Simulation summary

r2SCAN run on TaN (11-26) twin boundary (WC type) finished: smallest distance between two N atoms = 2.60 Å, min. N-Ta interatomic distance, d_min = 2.04 Å, smallest distance between two Ta atoms = 2.79 Å